When interstitial O near the interface of a-SiO₂ on a-InGaZnO₄ (interface model 2) (in amorphous InGaZnO₄, 1.1 Å from interface 2, coordinated by 2 In and 1 Zn in charge state +2 and by 2 In and 1 Zn in charge state -2) is calculated with DFT-r2SCAN (remark: one site in one model; the glass itself may hold the carrier; the defect moves or rebonds away from this site; not converged with the cell's size; the same calculation in HSE06 missed its lab check), the thermodynamic transition level ε(0/-2) relative to the valence band maximum of amorphous InGaZnO₄ is 0.96 eV. When oxygen vacancy (V_O) close to the interface between amorphous Al₂O₃ and amorphous InGaZnO₄ (distance to interface 1 = 0.2 Å, in a-InGaZnO₄, nearest neighbors 1 × Al, 1 × Ga, 1 × Zn) is calculated with HISS (remark: one site in one model; one charge is only metastable; the glass itself may hold the carrier; a lower structure may be missing; the same calculation in HSE06 missed its lab check), the thermodynamic transition level ε(+2/+1) relative to the valence band maximum of amorphous InGaZnO₄ is 3.95 eV.